First-principles data

Within r2SCAN+U, LaNiO2(O2) (P-1) is found to have a largest atom-resolved magnetic moment of 0.92 μ_B, a μ_0M_s of 0.00 T and a magnetic energy difference ΔE = E$_{other}$ − E$_{FM}$ (lowest-energy other order) of -5 meV per magnetic atom.

RuNiSb$_6$ (Pn$\bar{3}$, cubic) was studied in DFT-r2SCAN, where its bulk elastic modulus equals 91 GPa.

The (001) facet of paracostibite cobalt antimony sulfide (non-spin-polarized) was studied in DFT-r2SCAN, where its ionisation energy equals 5.29 eV.

Within DFT-r2SCAN, Au$_2$Rh$_3$Th (P$\bar{3}$m1, trigonal) is found to have a calculated density of 14.84 g cm⁻³, an E$_{compound}$ − E$_{competing}$ phases of 64 meV per atom, an atomisation energy per atom of 5.33 eV/atom and a DOS at E$_F$ of 0.59 per eV per atom.

Tl2Sc6Sb3Te6 (R-3) was studied in DFT-r2SCAN, where its ΔH$_f$ equals -1.12 eV/atom.

Within r2SCAN+rVV10, the (10$\bar{1}$0) facet of Ni$_3$Ce (P6$_3$/mmc, hexagonal) (non-spin-polarized) is found to have a surface energy γ of 1.83 J/m^2.

Within DFT-r2SCAN, Zn$_3$Co$_8$Ge$_5$ (Pm$\bar{3}$m, cubic) is found to have a bulk elastic modulus of 184 GPa.

Pt2TiS6 (P-3m1) was studied in r2SCAN+rVV10, where its calculated density equals 6.07 g cm⁻³, its E$_{compound}$ − E$_{competing}$ phases equals 7 meV per atom and its atomisation energy per atom equals 4.73 eV/atom.

Within r2SCAN+rVV10, In7AlSb8 (F-43m) is found to have a bulk elastic modulus of 47 GPa.

InAg$_{32}$Li$_7$O$_2$F$_{38}$ (P$\bar{4}$, tetragonal) (non-spin-polarized) was studied in DFT-r2SCAN, where its calculated density equals 7.00 g cm⁻³ and its atomisation energy per atom equals 3.29 eV/atom.

The (321) surface of Cu3AsS4 (P-43m) was studied in r2SCAN+rVV10, where its surface energy γ equals 0.10 J/m^2.

Within r2SCAN+U, the (001) facet of CuCrO$_4$ (copper(II) chromate) (Imma, orthorhombic) is found to have an ionisation energy of 8.40 eV.